Simulation summary

the gas-phase electron-impact dissociative ionization e + TaClBr3 → TaClBr2⁺ + Br + 2e was studied in PBE0-D3(BJ)//ωB97X-D3(BJ) (remark: not checked against measurements), where its thermochemical threshold energy at 0 K equals 11.15 eV.
Within HSE06 on r2SCAN geometries, Co_i in amorphous GeSe2 (charge state +2, EF at midgap, averaged over the lowest-energy site of each cell) (remark: not checked against measurements; a learned potential made the glass; the guest binds to a flaw of the glass in some cells) is found to have a solution energy (against a free Co atom) of -3.15 eV.
Within RPBE//rev-vdW-DF2, the loss of one O atom from adsorbed MoOBr3 to the Mo(111) surface, leaving MoBr3* and O* (remark: this method puts whole depositions too far uphill) is found to have a reaction energy (each species adsorbed separately) of -1.37 eV.
Within DLPNO-CCSD(T)/CBS//B3LYP-D4 plus ωB97M-V/SMD solvation, the aqueous-phase reaction of Si(OH)2(OSiH3)(CH2CH3) with H3PO4 to form Si(OH)2(CH2CH3)(OP(O)(OH)2) and SiH3(OH) (1 M undissociated species in pure water, implicit solvent only) (remark: checked against only a few measurements) is found to have a Gibbs energy of reaction at 25 °C of 7.6 kJ/mol.
the gas-phase dissociative ionization e⁻ + Zr(SiH3)(OMe)3 → Zr(SiH3)(OMe)2⁺ + OCH3 + 2 e⁻ was studied in ωB97M-V//ωB97X-D3(BJ) (remark: not checked against measurements), where its thermochemical threshold energy at 0 K equals 11.23 eV.
A vacancy of O next to interstitial H in beta-Ga2O3 (C2/m) (on the O site with 3 Ga neighbours at a mean 1.91 Å, net spin 0 μB at charge +3 and 1 μB at charge +2, in a metastable form at charge +3) was studied in DD-r2SCAN (remark: it has rearranged away from the named sites; one charge is never the lowest (negative U); the pair isn't bound at some charges; one vibration describes it poorly; the host also self-traps holes; such barriers missed their lab check, and real ones can be far lower), where its classical capture barrier from the configuration-coordinate curves (hole capture at charge +2) equals 0.39 eV.
A loss peak (mostly the C-H stretch of CH3 bonded to N) in the infrared difference spectrum (after less before, reacting groups only, field normal to the surface, 20 cm-1 line width) of the step O-H* + O-SiMe2(NMe2)* → (O)2SiMe2* + HNMe2 (earlier: SiMe2(NMe2)2 binds at O-H and loses NMe2 as HNMe2) on amorphous SiO2 with 4.1 OH per nm² (1.5 nm² cell) was studied in r2SCAN+rVV10 (remark: such values missed their lab check in r2SCAN+rVV10; one small patch, and a learned potential made the glass; the product may have lower forms), where its harmonic wavenumber equals 3046 cm-1.
Within CCSD(T)//ωB97X-D3(BJ), Cl⁻ formation from gas-phase CCl by electron attachment with loss of atomic C (remark: not checked against measurements) is found to have a thermochemical threshold energy at 0 K of 0.55 eV.
Within r2SCAN (VASP), Sc substituting for Ga at the (111) coherent twin boundary in gallium arsenide (F-43m) (rotation-type twin, total supercell charge 0) is found to have a Bader charge of Sc (on the site nearest the fault plane) of 1.6 e, a shortest Sc-As distance (on the site nearest the fault plane) of 2.595 Å, a displacement of Sc off its site (on the site nearest the fault plane) of 0.02 Å, a Bader charge of Sc (far from the fault) of 1.6 e, a shortest Sc-As distance (far from the fault) of 2.594 Å and a displacement of Sc off its site (far from the fault) of 0.01 Å.
Within spin-polarized r2SCAN+rVV10 on geometries relaxed without spin, a short-circuited Ag(001)/BaTiO3(001)/Ag(001) capacitor with a tetragonal P4mm film (17 cation planes thick, ending in TiO2, fcc Ag strained to fit the film, abrupt single-domain model) (remark: the same calculation in HSE06 missed its lab check; sensitive to the k-mesh; sensitive to spin; carriers spilled into the film in r2SCAN+rVV10, so barriers and fields reflect a pinned band edge, not the interface) is found to have an electron barrier (interface that the polarization points away from) of -0.22 eV, an electron barrier (interface that the polarization points toward) of -0.21 eV, a hole barrier (interface that the polarization points away from) of 2.41 eV and a hole barrier (interface that the polarization points toward) of 2.40 eV.
Within RPBE//rev-vdW-DF2, Nb7P4 (C2/m) (remark: not checked against measurements) is found to have a harmonic free energy of formation at 200 °C (from solid Nb and black phosphorus) of -0.857 eV/atom, a harmonic free energy of formation at 300 °C (from solid Nb and black phosphorus) of -0.850 eV/atom and a harmonic free energy of formation at 400 °C (from solid Nb and black phosphorus) of -0.844 eV/atom.
Within r2SCAN+rVV10, the reaction Cl(g) → Cl(surface) on Cl-covered Si(100) at 3.4 Cl atoms/nm², starting from the clean p(2×2) buckled-dimer surface (periodic surface cell, 1.18 nm² in area) (remark: this method missed its lab check on metals) is found to have a mean reaction energy (from zero up to this coverage) of -4.14 eV.
Within PBEsol ΔSCF on r2SCAN geometries, a Ti atom (bonded to 5 N at 2.02 to 2.15 Å and 1 O at 2.49 Å; in the electrode's outer plane) in a stack of TiN(001)/amorphous SiO2/TiN(001) with an excess of 1.7 O atoms nm⁻² (remark: atoms' shifts narrowly missed their lab check; one small model of the interface) is found to have a core-level Ti 2p3/2 binding energy (from the Fermi level, calibrated to one measured line) of 455.78 eV, a core-level Ti 2p binding-energy shift (relative to the mean line inside the electrode) of 0.23 eV, an initial-state part of the Ti 2p shift (relative to the mean line inside the electrode) of 0.25 eV and a final-state (screening) part of the Ti 2p shift (relative to the mean line inside the electrode) of -0.02 eV.
SiH3(ads) → SiH2(ads) + H(ads) on Ni-terminated δ-Ni2Si(100) (axes b < a < c) was studied in RPBE//rev-vdW-DF2 (remark: not checked against measurements), where its reaction energy (each species adsorbed separately) equals 0.35 eV.
a two-atom system of uncharged Ba and Pt in free space (most stable electronic state found, E = 0 for the dissociated atoms) was studied in scalar-relativistic PBE0 (remark: not checked against measurements; lacks spin-orbit coupling, which matters here), where its interaction energy (2 Å apart) equals -1.925 eV and its interaction energy (2.2 Å apart) equals -3.945 eV.
Within DFT-HSE06, a (111) twinning interface in monoclinic ZrO2 (remark: from thin grains and few k-points, so it can be tenths of an eV off; the two grains' band edges are offset, which narrows the gap) is found to have a computed band gap of 4.93 eV, a highest occupied level relative to the bulk valence band maximum of 0.20 eV and a lowest empty level relative to the bulk conduction band minimum of 0.06 eV.